Simulation summary

| Formula | Symmetry | Method | Permittivity at 633 nm (ε1) | Permittivity at 633 nm (ε2) |
|---|---|---|---|---|
| BaSrCu2Ge2 | #164 | r2SCAN | -3.8 | 11 |
| Mg5TaIr6 | Immm | r2SCAN | -0.36 | 19 |
| La3ZnGa2 | P4/mmm | r2SCAN | -1.6 | 22 |
| Au6AlBi | #123 | r2SCAN | -19 | 19 |
| Y3Au4Si4 | #71 | r2SCAN | 8.7 | 20 |
| Sc2Ni5AlB2 | P4/mbm | r2SCAN | 0.24 | 11 |
| Mg3Ag5 | P4/mmm | r2SCAN | -17 | 5.7 |
| La2Ni4GeAs3 | #115 | r2SCAN | 1.7 | 14 |
| BaSrZn2Ge2 | P-3m1 | r2SCAN | 4.1 | 20 |
| VIrGe | #187 | r2SCAN | 7.9 | 24 |
| SrCuGe | #109 | r2SCAN | -7.1 | 12 |
| antiperovskite Ti3TlN | - | r2SCAN | 11 | 16 |
| In5Ga2Sn4 | P2/m | r2SCAN | -45 | 21 |
| Ti6CO3N2 | #12 | r2SCAN | -5.8 | 17 |
| Pd3Cu2Ga | Cmmm | r2SCAN | -6.3 | 17 |
| TiAl (titanium monoaluminide) | #63 | r2SCAN | 3.2 | 18 |